Simulation summary

According to r2SCAN+rVV10, Li2Si6O13 (space group #9) has a ΔE_f of -2.94 eV per atom.